Computed values

1. Hg1 Rh2 Se4 Sn1 (P2/m): r²SCAN formation energy per atom -0.30 eV/atom